Simulation summary

Compound & Space group & Method & Remark & Net moment [μB/atom] \\
\hline
LiLaSiO4 & Pnma & r2SCAN & - & 0.00 \\
MgHg(SH)SCl & P21/m & HSE06+D3 & - & 0.00 \\
ReCoP & Pnma & r2SCAN & - & 0.32 \\
LiCaAs & P63mc & r2SCAN+rVV10 & - & 0.00 \\
ordered Mg0.5Zn0.5S & P-4m2 & r2SCAN & - & 0.00 \\
Li11Ti5O16 & P-1 & r2SCAN & the magnetic order is undecided & 0.03 \\
Cs2Na2HfO4 & Ibam & r2SCAN+rVV10 & - & 0.00 \\
NbMo3B5 & I41/amd & r2SCAN & - & 0.00 \\
CaNi3O6 & P6322 & r2SCAN+U & - & 0.00 \\
GaRhO3 & R-3 & r2SCAN & - & 0.00 \\
MgHf2ZrC2N2 & I4/mmm & r2SCAN & - & 0.00 \\
Cd3Ga2Ge3O12 garnet & - & r2SCAN & - & 0.00 \\
Sr3Be5ZnAs6 & P31m & r2SCANh & - & 0.00 \\
NaCl-type lanthanum monoxide & - & r2SCAN+rVV10 & - & 0.00 \\
ScTaO4 & P21/c & r2SCAN & - & 0.00 \\
Ti5Nb3SnO & C2221 & PBEsol & - & 0.00 \\
MnAlBO4 & Pnma & r2SCAN+U & - & 0.00 \\
Er3Rh2Ge2Si & Cmcm & r2SCAN & 4f moments left out & 0.00 \\
K3SbO & P1 & r2SCAN & - & 0.00 \\
SrBe4O5 & C2 & r2SCAN & - & 0.00 \\
Mg4Al6O12Se & I-43m & r2SCAN & - & 0.00 \\
YIrCuIn & F-43m & r2SCAN & - & 0.00 \\
RhTl & P4/mmm & r2SCAN+rVV10 & - & 0.00 \\
Na2ZnSn2As4 & P-4m2 & r2SCAN+rVV10 & - & 0.00 \\
InNbF8 & P1 & r2SCAN+rVV10 & - & 0.00 \\
Ca3(BO3)P & P63/mmc & r2SCAN & - & 0.00 \\
Hg2CdZnS4 & Cm & r2SCAN & - & 0.00 \\
N3S3F3 & R-3 & r2SCAN+rVV10 & - & 0.00 \\
LiMg2CdAlS5 & Cc & r2SCAN+rVV10 & - & 0.00 \\
InSnAsO6 & P-31c & r2SCAN+rVV10 & - & 0.00 \\
MnGa3Nb11WO36 & P1 & r2SCANh & the magnetic order is undecided & 0.10 \\
In2SiO4 & Fd-3m & r2SCAN & - & 0.00 \\